{"compound": "Na₃Mn₂CrS₆", "space_group": "C2/m, no. 12", "method": "DFT-r2SCAN", "cell volume per atom [A^3/atom]": 18.2}
{"compound": "CrPt6Sn", "space_group": "P4/mmm", "method": "DFT-r2SCAN", "C_abs/V of a small sphere in water (400–700 nm) [μm²/μm³]": 11, "C_abs/V of a small sphere in water (700–1350 nm) [μm²/μm³]": 4.1}
{"compound": "dravite (NaMg₃Al₆Si₆O₁₈(BO₃)₃(OH)₄)", "method": "DFT-r2SCAN", "per-atom electron population of the occupied B(2p) states": 1.0, "band center ε_2p − E_VBM of occupied B states [eV]": -4.35, "per-atom electron population of the occupied O(2p) states": 5.2, "band center ε_2p − E_VBM of occupied O states [eV]": -3.04}
{"compound": "Mn₃(P₂O₇)₂", "space_group": "P1, no. 1", "method": "r2SCAN+U", "elastic constant C24 [GPa]": 3.7, "elastic constant C25 [GPa]": 20.4, "elastic constant C26 [GPa]": 18.7, "elastic constant C34 [GPa]": -0.2, "elastic constant C35 [GPa]": 17.2, "elastic constant C36 [GPa]": 4.6}
{"compound": "Ba₂PbYbO₆", "space_group": "P1̄, no. 2", "method": "DFT-r2SCAN", "abs(m_spin) on Yb (SOC) [Bohr magnetons]": 1.03}
{"compound": "SrCuScSe₃", "space_group": "P2₁/m, no. 11", "method": "DFT-r2SCAN", "closest Cu–Se contact distance [Å]": 2.45, "closest Sc–Se contact distance [Å]": 2.68, "closest Sr–Se contact distance [Å]": 3.11}
{"compound": "VMn₄Ni₁₅", "space_group": "P4/mmm, no. 123", "method": "r2SCAN with spin–orbit coupling", "orbital contribution to the V magnetic moment with spins oriented along the c axis [Bohr magnetons]": -0.004, "local orbital moment on V for spin quantisation along the a axis [Bohr magnetons]": -0.002}
{"compound": "BiGaSbO₆", "space_group": "P3̄1c, no. 163", "method": "DFT-r2SCAN", "2p-projected local density of states at the Fermi level per eV per oxygen atom": 0.24}